DFT results

Al2TeSe2 in Cmc21 by optB88-vdW => E_form -0.73 eV/atom
NiPt3Zn2H2 in P-3m1 by r2SCAN => E_form -0.18 eV/atom
Y3AlN2 in P63/mmc by rev-vdW-DF2 => E_form -1.36 eV/atom
CdMn7In16O32 in Cm by r2SCAN+U => E_form -1.92 eV/atom